Calculated properties

Crystal  Symmetry  Case  Theory  Result  measured
VSnNbS₆  Cm, #8  -  r2SCAN+D3(BJ)  D_calc 4.108 g cm⁻³; mean nearest-neighbour (NN) spacing 2.423 Å; a 13.21 Å; unit cell dimension b 3.473 Å; lattice parameter c 8.277 Å; cell angle beta (conventional cell) 104.5 degrees  -
MoO₂  Pa3̄, #205  -  PBEsol  heat of formation -1.8 eV atom⁻¹  MoO2 (P21/c): formation enthalpy -588.9 kJ/mol (298 K)
Sn₃Si₄Ge₇  R3m, #160  R3m ordering, 14% unlike pairs  BLYP  calculated band gap 0.0 eV  -
HfCrAl6  P4/mmm  -  HSE06  density of states N(E) averaged over approximately E_F ± 0.2 eV 0.248 states/eV per atom; spin polarization ratio near the Fermi energy -33.73 %; largest local magnetic moment (spin contribution) 3.258 μB  -